DFT results

Formula  Symmetry  System  Functional  Remark  Formation energy [eV atom⁻¹]
Au2Cu7Sn3  P3m1  -  DFT (PBEsol)  -  0.04
Ru2PtNiAl4  P4mm  -  mBEEF  -  -0.94
BaCu3O4  Cmmm  -  AM05  doubtful: it includes the strain energy of another functional's geometry  -1.08
WSiO4  Pmmm  Pmm2 order with 50% unlike pairs  vdW-DF  doubtful: it includes the strain energy of another functional's geometry  -2.14
NbPtSe2Te2  P-3m1  -  hybrid DFT (HSE06)  doubtful: it includes the strain energy of another functional's geometry  -0.50
Ta3SnC4  Pm  -  DFT (PBEsol)  -  0.52
VPdPt  Fddd  -  DFT (r2SCAN)  -  -0.46
KBiSTe  R3m  R3m order with 50% unlike pairs  DFT (PBEsol)  -  -0.68